| formula | symmetry | functional | modulus of rigidity [GPa] | elastic modulus (E) [GPa] |
|---|---|---|---|---|
| tetragonal Sr6PbFe4O10Br4Cl2 | P-4m2 | r2SCAN+U | 15 | 42 |
| tetragonal ordered VFe2Ge0.5Si0.5 | P4/mmm | r²SCAN | 116 | 291 |
| cubic Lu3YO6 | Ia-3 | r²SCAN | 73 | 189 |
| Ba2TiO4 | P21/c | r2SCAN+U | 31 | 82 |
| rhombohedral Lu2ZnGaGeAsO2 | R3m | r²SCAN | 54 | 137 |
| LaZn2PN4 | I-42m | r²SCAN | 80 | 206 |
| orthorhombic IrPTe | Pbca | r²SCAN | 101 | 250 |
| trigonal La6AgIn3Te14 | P3 | r²SCAN | 15 | 40 |
| cubic PoO2 (polonium dioxide) | Pa-3 | r²SCAN | 72 | 190 |
| hexagonal Li2Ta3S6 | P6_3/mcm | r²SCAN | 52 | 126 |
| tetragonal Zr2TiIr3BiSb2 | I-4m2 | r²SCAN | 67 | 176 |
| trigonal HfTaN | P3m1 | GGA-PBEsol | 130 | 332 |
| orthorhombic La3CuAs2Te2 | Fdd2 | r²SCAN | 31 | 78 |
| rhombohedral BaPdF6 (barium hexafluoropalladate) | R-3m | r²SCAN | 25 | 65 |
| orthorhombic MnFe2Ge2 | Pmma | r²SCAN | 71 | 175 |
| Mg2In4Se3S5 | P3m1 | r2SCAN+rVV10 | 17 | 45 |
| LiMgIrSn | F-43m | r2SCAN+rVV10 | 52 | 136 |
| K2MgTiSi2 | P-4m2 | r²SCAN | 19 | 47 |
| monoclinic HfNbONS2 | P2_1 | r2SCAN+rVV10 | 66 | 175 |
| TiTaO4 | Cmm2 | GGA-PBEsol | 96 | 252 |
| cubic NaBi3 | Pm-3m | r2SCAN+rVV10 | 7 | 20 |
| orthorhombic NbMoO4 | Pbcn | r2SCAN+U | 88 | 233 |
| tetragonal BaMgAsH | P4/nmm | r²SCAN | 27 | 66 |
| trigonal Cs3KFeCrO8 | P3m1 | r2SCAN+U | 13 | 34 |